With HSE03, we obtain for CuIn2S2Se2 (space group C2) a DOS within ~0.4 eV of E_F of 0.579 states/eV per atom.

Calculations on W3VS7Te (space group P1) with rVV10 (remark: doubtful: it relaxed to a cell whose proportions differ from the given one's by over 8%) yield a DOS within ~0.4 eV of E_F of 0.367 states/eV per atom.